Q: What does rev-vdW-DF2 give for a heterobilayer of parallel GaSe-type AlS stacked on HfS₂ in the AbC BccB configuration (registry given bottom first, anions in caps, strained to a shared lattice constant a) (remark: not checked against measurements)?
A: The energy relative to AbC AbbA stacking is 14.51 meV per unit cell, the vertical separation between the closest atomic planes of neighboring layers is 3.136 Å, the out-of-plane potential difference (top minus bottom, in vacuum) is 28.8 mV, the rigid-layer shear mode frequency is 14.5 cm-1 and the interlayer breathing mode frequency in the rigid-layer approximation is 37.0 cm-1.

Q: What does PBEsol on rescaled r²SCAN geometries give for a self-supporting film (orientation (100), thickness 1.73 nm) of NbAs (I4₁md, No. 109) (10-monolayer film, J ∥ [001], 300 K) (remark: not checked against measurements; functionals differ widely on its moments; very sensitive to the Fermi level)?
A: The Sharvin conductance per unit width is 2.48 G₀/nm, the specific ballistic conductance Gb/A is 0.112 ×10¹⁵ S/m², the ratio of ballistic conductance per cross-sectional area to that of the bulk is 5.03 and the σ/σ_bulk (same constant τ) is 3.45.